DFT results

substitutional Ga on the Cu site in amorphous Cu$_{50}$Ta$_{50}$, averaged over sites; RPBE on r2SCAN geometries (remark: not checked against measurements; a learned potential made the glass; only 2 sites gave a value; sites were chosen for an easy hop of the host's atom); binding energy to a neighbouring Cu vacancy (positive if they attract): 0.16 eV; barrier to hop into a neighbouring Cu vacancy: 0.52 eV